| formula | case | theory | remark | result |
|---|---|---|---|---|
| 1.56 at.% Ga-substituted Ge (Fd-3m, impurity density 6.8×10²⁰ cm⁻³) | neutral dopants in a periodic supercell, undoped r2SCAN lattice parameters, without SOC, CBM taken at L | TASK on r2SCAN geometries | not checked against measurements | ΔE_V on doping (host-core aligned) 0.093 eV; Bloch spectral weight of the VB edge 98 %; Ga contribution to the valence band maximum 2.2 %; conduction-band shift ΔE_c relative to the undoped crystal, aligned at the host cores 0.065 eV; unfolded spectral weight of the conduction band minimum 98 %; CBM weight on Ga 1.0 % |
| overlayer of Al2O3 on (001)-oriented InAs terminated by indium atoms | Al atom (bonded to 4 O at 1.69 to 1.85 Å; 1.8 Å into the amorphous Al2O3 from the interface) in a stack | DFT-HSE06 | one small model of the interface | ground-state Al partial charge from intrinsic atomic orbitals 1.36 e |
| SnBr2⁺ formation from gas-phase SnBr3 (e⁻ + SnBr3 → SnBr2⁺ + Br + 2e⁻) | - | r2SCAN-D4//ωB97X-D3(BJ) | not checked against measurements | thermochemical onset at 0 K 11.00 eV |
| B3-type Al0.83Sc0.17N with Lu at 12.5% cation-site occupancy | fully relaxed Al34Sc8Lu6N48 supercell, one special quasi-random structure | DFT-r2SCAN | not checked against measurements | total energy relative to the wurtzite structure 101.1 meV per formula unit |
| amorphous InGaZnO4 | O atom (neighbours Zn at 1.92 Å (which has 4 O), In at 2.08 Å (5 O), In at 2.08 Å (5 O); 3.91 Å from the defect) at an O vacancy (charge 0; the missing O was bonded to 2 In and 2 Zn; nearest metals In at 1.4 Å, Zn at 1.8 Å, In at 2.4 Å, Zn at 2.8 Å and In at 3.8 Å), spectrum broadened by 1 eV, photon energies calibrated using the experimental ZnO peak | LAK with a full core hole on r2SCAN geometries | not checked against measurements; a learned potential made the glass | oxygen K-edge photoabsorption cross section at peak 1 of 3 0.91 Mb; maximum cross-section σ_max of O K-edge absorption peak 2 of 3 0.80 Mb; O K-edge absorption cross section at the 3rd of 3 peaks 0.62 Mb |
| Mo(110): AlH2(N(CH3)2)* -> AlH(N(CH3)2)* + H* | - | harmonic transition-state theory on rev-vdW-DF2 | this method missed its lab check on barriers | log10 of the forward rate constant in s⁻¹ at 200 °C 12.7; log10 of the forward rate constant in s⁻¹ at 300 °C 12.7; log10 of the forward rate constant in s⁻¹ at 400 °C 12.8; log₁₀ of the surface reaction probability per collision from the gas phase at 300 °C 0.0 |
| sinoite (Si2N2O) | Zn_Si, charge 0, spin 1, about C1 symmetry, nucleus: N with 2 Si at 1.66 to 1.67 Å and 1 Zn at 1.92 Å, 3.03 Å from the atom with the most spin | r2SCAN on HSE06 geometries | - | C_Q(¹⁴N) -1.86 MHz; Voronoi atomic spin population ρ 0.084 electrons |
| free pair of neutral aluminum and silicon atoms | energetically lowest electronic state obtained | scalar-relativistic r2SCAN | - | relative energy E_rel of the second-lowest vs. the lowest electronic configuration found at 0.125 Å 0.58 eV; relative energy E_rel of the second-lowest vs. the lowest electronic configuration found at 0.15 Å 0.12 eV; relative energy E_rel of the second-lowest vs. the lowest electronic configuration found at 0.2 Å 0.66 eV; relative energy E_rel of the second-lowest vs. the lowest electronic configuration found at 0.25 Å 0.92 eV; relative energy E_rel of the second-lowest vs. the lowest electronic configuration found at 0.35 Å 0.23 eV; relative energy E_rel of the second-lowest vs. the lowest electronic configuration found at 0.4 Å 0.33 eV |